{"formula": "fcc platinum(111)/monoclinic Ba2Bi2O5(100) stack", "xc": "r2SCAN+rVV10 with HSE06 band edges", "remark": "this method failed a lab check: a barrier's change between two metals on one substrate", "Schottky barrier to the conduction band [eV]": 1.31, "Schottky barrier to the valence band [eV]": 1.42}
{"formula": "hexagonal potassium antimonide (0001) on cubic thallium hexachloroplatinate (111)", "xc": "r2SCAN+rVV10", "work per unit area to separate the interface into two free surfaces [J/m2]": 0.739, "shortest nearest-neighbor distance across the interface [angstrom]": 2.90, "interface dipole (ID) [eV]": -2.98}
{"formula": "P-3m1 Ac2O3(0001) on F-43m ZnSe(111)B, fit 2", "xc": "r2SCAN+rVV10 with HSE06 band edges", "valence band offset E_v(Ac2O3) − E_v(ZnSe) [eV]": -0.603, "conduction band offset E_c(Ac2O3) − E_c(ZnSe) [eV]": 1.94}
{"formula": "1L zirconium disulfide supported on niobium disulfide", "xc": "r2SCAN+rVV10 with HSE06 band edges", "remark": "this method failed a lab check: a barrier's change between two contacts, against spectra", "Schottky barrier to the conduction band [eV]": 1.13, "Schottky barrier to the valence band [eV]": 0.855}
{"formula": "Hf2Zr2Ti", "sg": "Cmcm", "xc": "r2SCAN meta-GGA", "formation energy [eV atom⁻¹]": 0.0}
{"formula": "cubic tin telluride (100) on trigonal tin disulfide (0001)", "xc": "r2SCAN+rVV10", "work per unit area to separate the interface into two free surfaces [J/m2]": 0.394, "shortest nearest-neighbor distance across the interface [angstrom]": 3.28, "interface dipole (ID) [eV]": -1.10}
{"formula": "tetragonal tantalum dioxide (110) on tetragonal Sr3Ti2O7(001)", "xc": "r2SCAN+rVV10", "remark": "this method failed a lab check: work of separation", "work per unit area to separate the interface into two free surfaces [J/m2]": 1.24}
{"formula": "orthorhombic Ag3Sn(100) on rhombohedral strontium nitride iodide (11-20)", "xc": "r2SCAN+rVV10", "remark": "this method failed a lab check: work of separation", "work per unit area to separate the interface into two free surfaces [J/m2]": 0.831}